| Formula | Case | Method | Remark | Result |
|---|---|---|---|---|
| hydroxylated anatase TiO2(001), with 4.7 terminal OH per nm² | surface Ti atom (bonded to 5 O, and to Cl of the adsorbate; 1.5 Å below the adsorbate-free surface's top heavy atom) beside the adsorbed product of the step O-H* + TiCl4 → O-TiCl3* + HCl, coverage 0.78 per nm² | r²SCAN on r²SCAN+rVV10 geometries | the real surface's full reconstruction is left out; the product may have lower forms | Ti Bader charge (ground state) 2.31 e |
| Ti substituted at the Ru position in non-crystalline Ru50Ti50 | mean value over the sites sampled | r²SCAN | a learned potential made the glass | Bader effective charge of Ti, positive for electron loss 0.87 e; Bader volume of Ti 12.1 Å³; magnetic moment per Ti atom 0 μB; minimum interatomic distance to Ti 2.45 Å |
| bare C54-TiSi2(001) | surface Ti atom (bonded to 8 Si, and to Cl of the adsorbate; level with the adsorbate-free surface's top heavy atom; one of 3 alike) beside reacted SiMeCl3 (split into CH3Cl2Si (on Si and Ti) and Cl (on Ti)), coverage 0.64 per nm² | r²SCAN on r²SCAN+rVV10 geometries | the thin slab distorts; the surface is metastable, as it has a lower form; other products may be lower | Ti Bader charge (ground state) 1.28 e; Bader charge of Ti with the core hole (hole charge included) 0.89 e; difference between the highest and lowest initial-state Ti 2p3/2 shifts of like atoms 0.21 eV |